Calculated properties

1. Zr5Ru4Ni in P4/mmm: HSE12s density of states N(E) averaged over approximately EF ± 0.2 eV 0.509 states/eV per atom
2. Co3Ga in #221: DFT (PBEsol) computed bandgap energy 0.00 eV
3. ZrNi5B2 in #71, (100) face, 5.1 Å film: HSE06 hybrid DFT work function φ 4.38 eV
4. Mn5NiS8 in I-4m2, Fe substituting for Mn (4-fold site), 1 in 10: DFT (PBEsol) substitution energy E_sub 0.13 eV
5. WTi2VC4, (11-20)-oriented slab, about 8 Å thick, with Ta for the outermost Ti: DFT (PBEsol) work function φ 4.36 eV
6. ScRh6P4 in #174, Ag_{Rh} center (11-fold site), 1 in 18: DFT (PBEsol) substitution energy E_sub 1.89 eV
7. ordered Zr0.5Ti0.5O2 in #4, (001) face, 10.2 Å film: HSE06 hybrid DFT valence band maximum below the vacuum level 4.84 eV
8. MnIr2Al4, (0001)-oriented slab, about 13 Å thick (on the ordered crystal's own axes): r2SCAN meta-GGA net spin moment 0.45 Bohr magnetons per atom